Simulation summary

O vacancy with added Cl near the amorphous HfO2/amorphous SiO2 interface, a-HfO2 side of interface 1, d = 1.2 Å | DFT (r2SCAN) (remark: one site in one model; a nearby site is lower; a lower state of another sort isn't counted; a lower structure may be missing; includes a wider rearrangement of the stack; not checked against measurements) | E_reaction (passivation, Cl2 reservoir) at E_F = E_midgap of amorphous HfO2, negative for exothermic: -2.92 eV | energy of reaction for passivation from HCl with 1/2 H2 given off, Fermi energy at midgap of amorphous HfO2 (negative = exothermic): -1.95 eV